Calculated properties

## Pb4O(BO3)(PO4) (P21/c, monoclinic)
r²SCAN+SOC results
spin splitting of the valence band: 0.00 meV
α (VB spin splitting): 0.00 eV Å
spin-splitting energy ΔE (CB): 0.00 meV
spin-splitting coefficient αCB: 0.00 eV Å

## ScCoAl (Pnma, orthorhombic)
DFT-r2SCAN results
worst-axis resistivity scaling figure of merit ρ0 × λ: 26.7 ×10⁻¹⁶ Ω m²

## CaAg2Au4Ga (R-3m, rhombohedral)
DFT-r2SCAN results
minimum gold–gallium bond distance d_min: 2.55 angstrom
minimum silver–gold bond distance d_min: 2.78 angstrom
minimum calcium–gold bond distance d_min: 3.02 angstrom

## C15H11ClN2O3 (P-1, triclinic)
r²SCAN+rVV10 shifted to the HSE06 gap results
static refractive index n(0): 1.73
high-frequency dielectric constant: 2.99
refractive index at 589 nm: 1.77
double refraction at long wavelengths: 0.286
Δn(589 nm): 0.325
Vd: 26

## Ti2Co2IrPtAl2 (P-4m2, tetragonal)
DFT-r2SCAN results
log-log slope of magnetic moment versus volume: 0.75
modulus of hydrostatic compression: 199 GPa

## CsBeP (P4/nmm, tetragonal)
r²SCAN+rVV10 results
mean Bader effective charge QB of Cs: 0.59 e
mean Bader effective charge QB of Be: 1.60 e
mean Bader effective charge QB of P: -2.19 e

## Pb3O2(TeO3) (Cmc21, orthorhombic)
r²SCAN+rVV10 results
EFG Vzz (Te): -41.2 ×10²¹ V/m²
ηQ(Te): 0.15

## MnAuAsO (P4/nmm)
DFT-r2SCAN results
mean Bader atomic volume of manganese: 11.8 Å3
mean Bader atomic volume of gold: 22.0 Å3
mean Bader atomic volume of arsenic: 25.5 Å3
mean Bader atomic volume of oxygen: 15.1 Å3

## K2HfI2Br4 (I4/mmm, tetragonal)
r²SCAN+rVV10 shifted to the HSE06 gap results
direct absorption edge (α = 1 μm⁻¹): 3.76 eV
theoretical absorption onset relative to the band gap: 0.10 eV
direct absorption edge (α = 10 μm⁻¹): 3.99 eV
direct optical absorption coefficient α at λ = 589 nm: 0.00 per μm
ideal solar cell efficiency for a 0.5 μm thick absorber with direct absorption only: 0.4 %

## ZnMnS2 (P3m1, trigonal)
DFT-r2SCAN results
mean Bader atomic volume of zinc: 13.3 Å3
mean Bader atomic volume of manganese: 13.7 Å3
mean Bader atomic volume of sulfur: 27.5 Å3

## Ta2Nb3Mo2 (C2/m, monoclinic)
DFT-r2SCAN results
spectral width of the indefinite-permittivity range: 0.00 eV
average interband contribution to Im(ε) in the 800–2500 nm range: 46

## CaNiRhP2 (I-4m2, tetragonal)
DFT-r2SCAN results
remark: metallic, and in good metals electrons carry most of the heat
ratio of bulk modulus to shear modulus: 2.06
vl: 6.13 km/s
transverse sound velocity: 3.33 km/s
mean sound velocity vm: 3.71 km/s
Debye temperature TD: 449 K
κph,min: 1.2 W/m·K